Computed values

Within HSE, tetragonal HfO₂:C (P42/nmc, C at 6.25% of cations) (stress-free, one quasi-random Hf30C2O64 cell) (remark: not checked against measurements; the tetragonal cell is distorted, and is tetragonal only on average) is found to have a computed E_gap (counting any defect levels) of 5.81 eV.
P21/c Hf₀.₅Zr₀.₅O₂ with 6.25% of the cations replaced by Ce (clamped to the polar phase's (111) plane at +1% biaxial strain, in its own lowest orientation, one quasi-random Hf15Zr15Ce2O64 cell) was studied in r²SCAN (remark: not checked against measurements), where its computed E_gap (counting any defect levels) equals 2.60 eV.
Within GGA-PBEsol, wurtzite AlN with 12.5% Mg and 12.5% Ge on the cation sublattice (stress-free, one quasi-random Al36Mg6Ge6N48 cell) (remark: the same calculation in HSE06 missed its lab check) is found to have a computed E_gap (counting any defect levels) of 2.26 eV.
Within r2SCAN+rVV10, Mg-doped wurtzite ZnO with Mg on 33.3% of cation sites ((0001) film at +3% biaxial strain, one quasi-random Zn32Mg16O48 cell) (remark: the same calculation in HSE06 missed its lab check) is found to have a computed E_gap (counting any defect levels) of 2.05 eV.
Within r2SCAN+rVV10, vacancy-compensated Ca-doped Pca2₁ ZrO₂, Ca on 3.12% of cation sites and vacancies on 1.56% of O sites (clamped to the polar phase's (001) plane at -1% biaxial strain, in its own lowest orientation, one quasi-random Zr31CaO63 cell) (remark: not checked against measurements) is found to have a computed E_gap (counting any defect levels) of 3.91 eV.
Within DFT-LDA, antipolar orthorhombic (Pbca) Hf0.5Zr0.5O2 with Y on 12.5% of the cation sites, Ce on 6.25% of the cation sites and compensating vacancies on 3.12% of the O sites (stress-free, one quasi-random Hf13Zr13Y4Ce2O62 cell) (remark: not checked against measurements) is found to have a computed E_gap (counting any defect levels) of 1.67 eV.
Within DFT-LDA, orthorhombic antipolar ZrO₂ (space group No. 61, Pbca) containing yttrium on 6.25% of its cation sites and charge-balancing oxygen vacancies on 1.56% of its O sites (stress-free, one quasi-random Zr30Y2O63 cell) (remark: not checked against measurements) is found to have a computed E_gap (counting any defect levels) of 3.39 eV.
polar orthorhombic ZrO₂ (space group Pca2_1) with 12.5% of the cations replaced by Y and 12.5% by Nb (stress-free, one quasi-random Zr24Y4Nb4O64 cell, uniform polarization reversal with the polar and spacer layers swapping roles) was studied in HSE06 on r2SCAN+rVV10 geometries, where its computed E_gap (at the transition state) equals 4.71 eV.
Lu-substituted m-phase HfO₂ (P21/c) with a Lu cation fraction of 18.8% and a compensating O-vacancy fraction of 4.69% (stress-free, one quasi-random Hf26Lu6O61 cell) was studied in DFT-LDA (remark: not checked against measurements), where its computed E_gap (counting any defect levels) equals 3.56 eV.
Within r2SCAN+rVV10, bulk monoclinic (P21/c) ZrO2 (clamped to the polar phase's lattice in its (001) plane, twofold axis a along the polar phase's long axis) (remark: not checked against measurements) is found to have a computed E_gap of 4.23 eV.
Within HSE06 on r2SCAN+rVV10 geometries, polar orthorhombic HfO₂ (space group Pca2_1) with 12.5% of the cations replaced by Ga and 12.5% by Nb (stress-free, one quasi-random Hf24Ga4Nb4O64 cell, uniform polarization reversal with oxygen crossing the cation planes, through Pbcm) is found to have a computed E_gap (at the transition state) of 4.49 eV.
Within HSE06 on r2SCAN+rVV10 geometries, polar orthorhombic (Pca21) HfO2 with Gd on 12.5% of the cation sites, Ti on 6.25% of the cation sites and compensating vacancies on 3.12% of the O sites (stress-free, one quasi-random Hf26Gd4Ti2O62 cell, lowest unconstrained path found for polarization reversal in 32 formula units) (remark: the polar phase is strongly distorted; 4f levels left out) is found to have a computed E_gap (at the transition state) of 4.63 eV.